When CaWO4 (I41/a) is measured, the C44 is 34 GPa (single crystal, 293 K), the Poisson's ratio is 0.31 (tetragonal, 293 K, Hill average of measured adiabatic single-crystal elastic constants), the longitudinal speed of sound is 4.616 km/s (tetragonal, 293 K, Hill average of single-crystal elastic constants), the transverse speed of sound is 2.472 km/s (tetragonal, 293 K, Hill average of measured adiabatic single-crystal elastic constants) and the Debye temperature is 355 K. According to PET-OMAD-S (machine-learned potential), CaWO4 (space group I41/a) has an elastic modulus C44 of 28.54 GPa, a ν (Hill average) of 0.345, a longitudinal sound speed in the polycrystalline material of 4.381 km/s, a polycrystalline transverse sound velocity of 2.133 km/s and a θ_D from elastic constants of 305.0 K.